crystal, space group, method, ΔEf [eV per atom]
FePt2Ni8, No. 12, PBEsol, -0.06